amorphous InGaZnO4 generated with a cooling rate of 3 K/ps, O atom (bonded to 2 In, 1 Ga and 1 Zn at 1.98 to 2.44 Å), quenched structure 4, no defects by DFT-r2SCAN (remark: such values missed their lab check; a learned potential made the glass) → NQCC C_Q for ¹⁷O 2.56 MHz, asymmetry parameter of the nuclear quadrupole interaction 0.72